* amorphous InGaZnO4, O atom (neighbours Zn at 1.92 Å (which has 4 O), In at 2.09 Å (5 O), In at 2.13 Å (5 O); 2.6 Å from the defect) at an O vacancy (charge +1; the missing O was bonded to 2 In, 1 Ga and 1 Zn; nearest metals In at 1.8 Å, In at 2.1 Å, Ga at 2.1 Å, Zn at 2.7 Å and In at 3.1 Å): LAK on r²SCAN geometries (remark: a learned potential made the glass) integrated s spin density within the atom's PAW sphere 0.009 electrons, α minus β p-electron population in the atom's PAW sphere 0.051 electrons